Simulation summary

formula  space group  case  method  frequency below which phonons contribute 50% of κL in 100 nm grains [cm-1]  frequency below which phonons contribute 90% of κL in 100 nm grains [cm-1]
SrGeSe2  Pmc21  at 600 K  r2SCAN+rVV10  55  130
LuCuS2  P3m1, No. 156  temp. 600 K  DFT (r2SCAN)  48  90
ZnCoF6  R-3, No. 148  temp. 300 K  r2SCAN+U  71  159
Ge2TeS  P21/m  at 300 K  DFT (r2SCAN)  51  106
Gd3InO6  R-3, No. 148  temp. 300 K  DFT (r2SCAN)  69  153
KNaMg2Si4O10F2  C2/m, No. 12  temp. 300 K  DFT (r2SCAN)  160  335
HfTiSnO6  P42nm  at 600 K  DFT (r2SCAN)  87  264
SrCuCr2O8  P-1  at 300 K  DFT (r2SCAN)  71  365
Sr2CaS3  Immm  at 600 K  r2SCAN+rVV10  83  158
Nd2WO6  P212121  at 300 K  DFT (r2SCAN)  48  137
Gd7CoI12  P1, No. 1  temp. 600 K  r2SCAN+rVV10  22  55
Y3SbO7  P-1, No. 2  temp. 600 K  DFT (r2SCAN)  71  393
Sr4OI6  P63mc  at 300 K  r2SCAN+rVV10  27  100
BaGa2O4  P63, No. 173  temp. 300 K  DFT (r2SCAN)  36  210
pyroxene NaGe2VO6  -  temp. 600 K  r2SCAN+U  81  265
La3AgSnSe7  P63, No. 173  temp. 300 K  r2SCAN+rVV10  38  89